DFT results

r2SCAN+rVV10 gives orthorhombic Hf2Si3Bi2 (Cmcm) a ρ_calc of 9.92 g/cm^3, a decomposition energy ΔE_d (compound minus competing phases) of 90 meV/atom, a cohesive energy of the solid of 5.12 eV atom⁻¹ and a density of states at the Fermi level of 0.39 per eV per atom. r²SCAN gives spinel magnesium thioaluminate a shear modulus G of 40 GPa and a Young's modulus E of 103 GPa.